Computed values

Q: What does r2SCAN meta-GGA give for FeMnNi9Pt (Amm2)?
A: The crystallographic density Dx is 10.17 g/cm3, the average nearest-neighbor distance is 2.482 Å, the a-axis lattice constant is 3.554 Å, the length of lattice vector b is 5.052 Å, the unit cell dimension c is 15.17 Å and the average nearest-neighbor distance around Fe (CN = 12) is 2.498 Å.